RbSb2O4(PO4) in #15; HSE06; calculated electronic band gap: 4.32 eV
Cs2Pm2PaSe6 in #12; HSE06 (remark: 4f levels left out); calculated electronic band gap: 2.02 eV
Cu2TeCl6 in #148; HSE06; calculated electronic band gap: 2.59 eV
C14H8Br2S2 in #15; r2SCAN+rVV10; calculated electronic band gap: 2.95 eV
Zn2GaPN4 in #82; HSE06; calculated electronic band gap: 3.88 eV
HgGaF6 in P-1; HSE06; calculated electronic band gap: 1.74 eV
Ag(C6H6N4)(PF6) in #2; HSE06; calculated electronic band gap: 4.59 eV
Cu4Au4In in I4/m; r2SCAN; calculated electronic band gap: 0.00 eV
C18H10Cd2N4O12 in #12; r2SCAN+rVV10; calculated electronic band gap: 1.99 eV
FeCoGaSi in #216; HSE06; calculated electronic band gap: 0.00 eV
Co2PtSi2 in P4/mbm; HSE06; calculated electronic band gap: 0.00 eV
LiNbO3-type zinc metastannate in #161; HSE06; calculated electronic band gap: 3.15 eV; vs observed: band gap 3.4 eV
MnZr5N6 in #12; HSE06; calculated electronic band gap: 0.00 eV
HgGeTe in #156; HSE06; calculated electronic band gap: 0.00 eV
Cs4SiS4 in P42/nmc; HSE06; calculated electronic band gap: 3.77 eV
LiBa3SbO6 in #167; HSE06; calculated electronic band gap: 4.89 eV